orthorhombic InPt₄ in #74, (001) face, d_slab = 13.9 Å; r2SCAN+D3(BJ)-ATM+SOC; density of states within about 0.2 eV of the Fermi energy: 0.753 states/eV per atom
tetragonal Cu₂Au₃ in #139, (110) face, d_slab = 4.0 Å; MACE-MPA-0 (machine-learned potential); surface energy per unit area: 1.0 J/m2; vs observed: Cu0.4Au0.6 (alloy): mean surface energy 0.91 J/m² (1123 K)
orthorhombic Al₃Ag in #59; OFR2; density of states within about 0.2 eV of the Fermi energy: 0.295 states/eV per atom
tetragonal Nb₅Ba₂O₉ in #123, lanthanum at the barium position (LaBa), 1/4 substitution; SOGGA; density of states within about 0.4 eV of the Fermi energy: 0.254 states/eV per atom